We ran r²SCAN on CuRh8Y3 [R3m] and found that its 4d-projected electron count per Y site in the occupied bands is 2.0, its mean energy of the filled yttrium 4d states measured from the Fermi level is -2.49 eV, its 4d-projected electron count per Rh site in the occupied bands is 8.3, its mean energy of the filled rhodium 4d states measured from the Fermi level is -2.48 eV, its 3d-projected electron count per Cu site in the occupied bands is 9.8 and its mean energy of the filled copper 3d states measured from the Fermi level is -2.14 eV.

We ran r²SCAN on AuPd5Ti2 [Pbam] and found that its net magnetization is 0.00 μB per atom.

We ran r²SCAN on V12Ge3Si [Pmmm] and found that its 3p-projected electron count per Si site in the occupied bands is 3.2 and its mean energy of the filled silicon 3p states measured from the Fermi level is -3.54 eV.

When InFeKF6 [C2/c] is calculated with r2SCAN+U shifted to the HSE06 gap, the index of refraction at 589 nm for light polarized 3° from the c-axis is 1.43, the n (E ∥ b, λ = 589 nm) is 1.45 and the n (λ = 589 nm, E nearly ⊥ bc) is 1.45.